DFT results

RhCp(CO)2 adsorbed on Si-terminated MnP-type RhSi(011) (axes b < a < c)
functional: r2SCAN+rVV10//rev-vdW-DF2
remark: the same calculation in rev-vdW-DF2 missed its lab check; some starts fell apart, so it may be short-lived
surface binding energy of the adsorbate, Eb (negative if bound): -2.22 eV
E_f (vs. Rh(s), CH4(g), H2O(g), H2(g)): 9.23 eV

MoOCl2 adsorbed on Mo(321)
functional: detailed balance with unit sticking on optB88-vdW//rev-vdW-DF2
remark: the same calculation in rev-vdW-DF2 missed its lab check on binding energies; some starts fell apart, so it may be short-lived
log10 of the rate constant for desorption in s⁻¹ at 200 °C: -46.0
log10 of the rate constant for desorption in s⁻¹ at 300 °C: -34.7
log10 of the rate constant for desorption in s⁻¹ at 400 °C: -26.8

amorphous Ga-Zn oxide (Ga:Zn = 1:5), Ga atom (bonded to 4 O; 3.73 Å from the defect) at interstitial H (charge -1; as a hydroxyl; nearest metals Ga at 2.4 Å, Zn at 2.5 Å, Zn at 2.5 Å, Zn at 2.6 Å and Zn at 3.0 Å)
functional: r²SCAN
remark: such values missed their lab check; a learned potential made the glass; it may ionize in a larger cell; metals trap two of the electrons, and in HSE06 such forms are almost never as stable as charge +1; includes a lasting rearrangement of the glass
⁷¹Ga QCC (C_Q): -19.2 MHz
asymmetry ηQ of the quadrupole coupling tensor: 0.51

amorphous HfO2 with 6.7 OH per 100 Å² of surface, bis(2,4-dimethylpentadienyl)ruthenium adsorbed, surface cell area 1.19 nm²
functional: optB88-vdW//r2SCAN+rVV10
remark: not checked against measurements; one patch of a glass that a learned potential made
adsorption energy for molecular (undissociated) adsorption, negative if favourable: -1.59 eV

Cu_5 on Ge(100)-(2×1) fully terminated by H at one H per dimer atom, most stable cluster geometry obtained, surface reaction not included
functional: rev-vdW-DF2
remark: the same calculation in r2SCAN+rVV10 missed its lab check; rests on an intact structure that is metastable against reacting with the surface
energy per atom relative to the bulk metal: 1.16 eV
per-atom atomisation energy of the adsorbed cluster into gas-phase atoms, leaving the clean slab: 2.44 eV
fragmentation energy into adsorbed clusters of 3 and 2 atoms: 1.20 eV

HF2⁻-induced splitting of SiH(GeH3)(SiH3)-GeH3 (SiGe model cluster) at its Si–Ge bond under aqueous conditions, 3 added explicit waters, c(etchant) = 1 mol/L, along the associative path
functional: r2SCAN-D4/SMD//B3LYP-D4
remark: this method missed its lab check; no saddle was found, so a constrained structure stands in for it
G_rel(TS2) at 25 °C (Si–Ge bond rupture, isolated reactants = 0): 93.7 kJ/mol

RuO4 adsorbed on the Ru(0001) surface precovered with 5.9 × 10^14 O atoms/cm², supercell area of 1.02 nm²
functional: optB88-vdW//rev-vdW-DF2
remark: the same calculation in rev-vdW-DF2 missed its lab check on clean surfaces; a bond is so stretched that an adsorbate may be little more than its pieces; an adsorbed state may be short-lived; a ligand has nearly left the adsorbed molecule; it may split as it lands
change in adsorption energy relative to the clean surface (positive = weaker binding): 1.28 eV

O-vacancy defect near the interface of an amorphous HfO2 film on amorphous SiO2, 0.8 Å into the amorphous SiO2 from interface 1, total charge +2, reaction: H in the O vacancy + H on a nearby anion → the vacancy + H2
functional: HSE
remark: one path at one site in one model; an end point may not be fully relaxed; may include a change elsewhere in the stack; the path dips below its start; the reactants have a lower arrangement; the products have a lower arrangement; not checked against measurements
reaction energy (negative = exothermic): -0.71 eV

dissociation of adsorbed MoON into adsorbed MoO and N on Mo/N-terminated β-Mo2N(001)
functional: rev-vdW-DF2
remark: this method missed its lab check
forward barrier Ea,fwd, referenced to the adsorbed reactant: 1.10 eV

transfer of CH3 from adsorbed Al(CH3) to the Al/Ir-terminated IrAl(110) surface, leaving Al*
functional: harmonic transition-state theory on rev-vdW-DF2
remark: this method missed its lab check on barriers; the barrier may be too low, as DFT didn't follow the whole path
log10 of the rate constant of the forward reaction in s⁻¹ at 200 °C: -4.8
log10 of the rate constant of the forward reaction in s⁻¹ at 300 °C: -1.8
log10 of the rate constant of the forward reaction in s⁻¹ at 400 °C: 0.3
common logarithm of the rate constant of the back reaction in s⁻¹ per site, at 300 °C and unit coverages: 6.0

HfCl3/HfN(100) with mixed Hf/N termination
functional: optB88-vdW//rev-vdW-DF2
remark: the same calculation in rev-vdW-DF2 missed its lab check
surface binding energy of the adsorbate, Eb (negative if bound): -4.18 eV
formation energy relative to Hf(s), HCl(g) and H2(g): -6.97 eV

the aqueous conversion of [Cu(C4H5NO4)(H2O)3] (octahedral, doublet, ligand bound by 1 amine N and 2 carboxyl O) to [Cu(C4H5NO4)(H2O)2] (square pyramidal, doublet, ligand bound by 1 amine N and 2 carboxyl O), balanced by liquid water; ligand, in any protonation state: iminodiacetate
functional: ωB97M-V/SMD//B3LYP-D4 with 12 explicit outer waters and a learned potential's vibrations
remark: not checked against measurements; unsure by about 10 kJ/mol
standard ΔG at 25 °C: 8.0 kJ/mol

Mo(OH)* + H* → Mo* + H2O* on Mo3Si (110), Si-terminated surface
functional: rev-vdW-DF2
remark: the saddle is only one stage's, and another may be higher; DFT didn't follow the whole path
transition-state Mo–O bond length for the bond being broken: 2.10 Å
dTS(O-H), forming bond: 1.37 Å
modulus of the imaginary harmonic frequency of the transition structure on a rigid slab: 1179 1/cm
Bader charge on the adsorbate in the transition state (net): 0.04 e
ZPE difference between transition state and initial state: -0.04 eV

Pt1 Si1 (space group Pnma, orthorhombic), isolated [001] wire in vacuum, 0.44 nm in diameter,, Pt3Si3 per period, 6 atoms in total
functional: r²SCAN
remark: not checked against measurements; partly reconstructed from the ideal cut
energy ΔE above the bulk crystalline phase (T = 0 K): 1.399 eV per atom
(E − E_bulk)/A at 0 K (A the nominal surface area): 1.63 J m-2

the gas-phase reaction Ru(EtCp)(dmpd) + Si(OH)(NH2)3 → Ru(OSi(NH2)3)(dmpd) + EtCpH, second reactant: a molecular model of a silanol on nitride; surface modeled: silicon nitride; EtCpH: 1-ethylcyclopentadiene, dmpd: 2,4-dimethylpentadienyl
functional: ωB97M-V//ωB97X-D3(BJ)
remark: not checked against measurements; the saddle lies below the separated products; another of the model's groups binds in the highest saddle, which may lie too low; part of the path wasn't followed, so the barrier may be higher
activation enthalpy at 298 K relative to the separated reactants on the singlet surface: 126.6 kJ/mol

amorphous mixed oxide of indium, gallium and zinc in the atomic proportions 2:1:2, O atom (neighbours Ga at 1.96 Å (which has 5 O), Zn at 2.10 Å (5 O), In at 2.13 Å (5 O), Ga at 2.20 Å (4 O); 1.94 Å from the defect) at an O vacancy (charge +1; the missing O was bonded to 1 In and 2 Ga; nearest metals Ga at 1.7 Å, Ga at 1.9 Å, In at 2.6 Å, Ga at 3.1 Å and Zn at 3.4 Å)
functional: LAK on r2SCAN geometries
remark: a learned potential made the glass; this form is never the stable one in HSE06
atomic s spin population ρs in the PAW sphere: 0.005 electrons
p contribution to the atom's net spin in its projector augmented-wave (PAW) sphere: 0.056 electrons

exchange reaction H4SiO4 + [Ge(OH)5]⁻ ⇌ H2O + [Ge(H3SiO4)(OH)4]⁻ in aq. solution, ligand, in any protonation state: silicate
functional: ωB97M-V/SMD//B3LYP-D4 with 12 explicit outer waters plus a DLPNO-CCSD(T) correction found without them
remark: not checked against measurements, and ωB97M-V/SMD's mean absolute error on binding constants is 1.8 log units
log Keq at 25 °C: 1.5

Ga2O3 (amorphous), Ga atom (bonded to 5 O at 1.90 to 1.98 Å), defect-free quenched configuration #4
functional: r2SCAN with semicore states
remark: such values missed their lab check; a learned potential made the glass
⁷¹Ga QCC (C_Q): 33.8 MHz

CoH⁻ + Cl dissociation channel of electron attachment to an isolated CoHCl molecule
functional: r2SCAN-D4//ωB97X-D3(BJ)
remark: not checked against measurements; a ground state's spin is unsure
thermochemical threshold at 0 K: 3.21 eV

the aqueous cleavage of the Si-N bond of Si(NHSiH3)(NH2)2-NHSiH3 (a cluster model of silicon nitride) by OH⁻, 3 further explicit waters, etchant at 1 mol/L, associative path
functional: ωB97M-V/SMD//B3LYP-D4
remark: this method missed its lab check; ωB97M-V's Si-N barriers are far below those from measured etch rates
contribution of the gas-phase electronic energy to Δ‡G at T = 25 °C: -46.9 kJ/mol
ΔΔG‡_solv (continuum model, 25 °C): 32.9 kJ/mol
zero-point vibrational energy (ZPVE) contribution to the Gibbs energy of activation at 25 °C: 10.5 kJ/mol
ΔH_therm contribution to ΔG‡(25 °C): -5.8 kJ/mol
−TΔS‡ at 25 °C: 68.0 kJ/mol

Ag2 In1 Sc1 (space group Fm-3m, cubic), DFT-r2SCAN optimised crystal structure
functional: HSE06 + Boltzmann transport with a constant mean free path
remark: not checked against measurements
transverse ordinary magnetoresistance Δρ/ρ0 (three-axis mean, B × mean free path = 100 T·nm): 1.4 %
transverse ordinary magnetoresistance Δρ/ρ0 (three-axis mean, B × mean free path = 1000 T·nm): 51 %
longitudinal orbital MR ratio [ρ(B) − ρ(0)]/ρ(0) at Bℓ = 100 T nm, three-axis mean: 0.81 %
longitudinal orbital MR ratio [ρ(B) − ρ(0)]/ρ(0) at Bℓ = 1000 T nm, three-axis mean: 12 %

amorphous InGaZnO4 of low density (5.53 g/cm³), Ga atom (neighbours O at 1.88, 1.90, 1.93 and 1.99 Å; H at 1.67 Å; nearest metal Zn at 2.93 Å; 1.67 Å from the defect) at interstitial H (charge -1; as H on metal; nearest metals Ga at 1.7 Å, Ga at 2.0 Å, Zn at 2.9 Å, Ga at 2.9 Å and Ga at 3.4 Å)
functional: HSE06 on r2SCAN geometries
remark: such values missed their lab check; a learned potential made the glass; usually not the lowest form at this charge; includes a lasting rearrangement of the glass; the sign means little, as η is near 1
⁷¹Ga QCC (C_Q): 13.0 MHz
asymmetry ηQ of the quadrupole coupling tensor: 0.88

amorphous Si3N4 with 4.3 NH2 and 4.3 NH per nm², reaction N-H* + HfCl4 → N-HfCl3* + HCl (first ligand exchange), 1.16 nm² supercell
functional: transition-state theory on RPBE//r2SCAN+rVV10
remark: r2SCAN+rVV10 missed its lab check on barriers; a lower path may exist; its edge-sharing tetrahedra may be unusually reactive; one patch of a glass that a learned potential made; the products lie above the transition state
log10 of the rate coefficient in s⁻¹ for crossing the barrier out of the adsorbed state at 100 °C: 0.0
log10 of the rate coefficient in s⁻¹ for crossing the barrier out of the adsorbed state at 200 °C: 2.8
log10 of the rate coefficient in s⁻¹ for crossing the barrier out of the adsorbed state at 300 °C: 4.7
log10 of the rate coefficient in s⁻¹ for crossing the barrier out of the adsorbed state at 400 °C: 6.0

wurtzite AlN co-doped with Zn (8.33% of cation sites) and Hf (8.33% of cation sites), (0001) film, εxx = εyy = +2%, single SQS cell (Al40Zn4Hf4N48), single ferroelectric domain
functional: GGA-PBEsol
remark: not checked against measurements
piezoelectric constant e33: 2.37 C m⁻²
piezoelectric constant e31: -0.59 C m⁻²
piezoelectric constant e15: -0.20 C m⁻²
effective e31 of a clamped film: -1.68 C m⁻²

O2 Si1 (space group P3121, trigonal), α-quartz structure, uniaxial tension along [10-11], all other stress components relaxed
functional: r²SCAN
remark: the indices depend on the axes' setting, which may be turned 180° about c from the usual one
energy relative to the unstrained structure at 12.5% tensile strain: 54.8 meV atom⁻¹
energy relative to the unstrained structure at 15% tensile strain: 88.1 meV atom⁻¹
energy relative to the unstrained structure at 17.5% tensile strain: 130.7 meV atom⁻¹
energy relative to the unstrained structure at 20% tensile strain: 182.3 meV atom⁻¹
energy relative to the unstrained structure at 22.5% tensile strain: 242.3 meV atom⁻¹
energy relative to the unstrained structure at 25% tensile strain: 310.1 meV atom⁻¹

Si, complex of N on a lattice site and Sn on a lattice site, charge -1, atom: Sn with 3 Si at 2.55 to 2.56 Å and 1 N at 2.98 Å, part of the defect
functional: HSE06 ΔSCF on r2SCAN geometries
remark: such values missed their lab check, which had only other elements; one k-point can split like atoms by about 0.3 eV
Sn 3d core-level binding energy shift relative to substitutional Sn on the Si site in charge state 0: -1.04 eV

aqueous cleavage of the Si-O bond of Si(OH)2-O in the ring Si(OH)2O(SiH2O)3 (a cluster model of SiO2) by HF with H3O⁺, explicit solvation by 3 extra waters, 1 molar etchant in preassociated form, associative channel
functional: ωB97M-V/C-PCM//B3LYP-D4
remark: this method missed its lab check; the change with temperature is unreliable
log10 of the pseudo-first-order Eyring rate constant per bond in s⁻¹ at 80 °C and 1 mol/L preassociated etchant: -0.2

LaAlO3 crystallized in a perovskite lattice, (111)-oriented film under 0% biaxial strain, space group C2/c, pseudocubic axes with a ≤ b ≤ c, single domain, 0 K, constant strain
functional: GGA-PBEsol
remark: not checked against measurements
average static permittivity ⟨εs⟩: 26.9
static dielectric constant perpendicular to the film: 25.4
static dielectric constant along a: 26.3
static dielectric constant along b: 27.2
static permittivity εc: 27.2

bare Mo(110) versus methylated amorphous SiO2 (a model of SiOCH), with 2.8 Si-CH3 and 1.4 OH per nm², initial uptake of MoCl5 after the inhibitor ethanol (100 Pa; a full layer wherever it stays), precursor at 10 Pa
functional: transition-state theory on r2SCAN+rVV10 (no better than guessing on published processes)
remark: this method missed its lab check on sticking probabilities; first steps on ideal surfaces, not a film's selectivity; one patch of a glass that a learned potential made; the slab may have a lower form; this approach missed its lab check on selectivity; uptake on Mo(110) is rough; uptake on SiOCH is rough
log10(R_Mo(110)/R_SiOCH) for uptake at 250 °C: 3.3
log10(R_Mo(110)/R_SiOCH) for uptake at 400 °C: 3.7
log10(R_Mo(110)/R_SiOCH) for uptake at 550 °C: 3.9

m-ZrO2, H interstitial, charge +1, atom: O with 1 H at 0.98 Å, 3 Zr at 2.21 to 2.30 Å and 1 O at 2.61 Å, 1.0 Å from the defect
functional: HSE06 ΔSCF on r2SCAN geometries
remark: such values missed their lab check; r2SCAN's shift here is over 25% off that measured for like bonds
O 1s XPS chemical shift vs. the equivalent site in the defect-free crystal: 2.48 eV
O 1s XPS chemical shift vs. the mean of all oxygen sites in the defect-free crystal: 2.23 eV

In-on-Hf substitutional defect near the amorphous HfO2/amorphous InGaZn4O7 heterointerface, distance to interface 1 = 0.7 Å, in a-HfO2, O coordination number 5
functional: HSE
remark: one site in one model
total spin moment in charge state -1: 0.00 Bohr magnetons
minimum bond length at the In atom (In–O bond), charge state -1: 1.996 Å
intrinsic atomic orbital charge, In atom, q = -1: 1.11 e

elementary step SiClF2* + * → SiF2* + Cl* on tetragonal MoSi2(112) with Si termination
functional: optB88-vdW//rev-vdW-DF2
remark: the same calculation in rev-vdW-DF2 missed its lab check; the saddle has no imaginary mode on a rigid slab
forward barrier Ea,fwd, referenced to the adsorbed reactant: 0.31 eV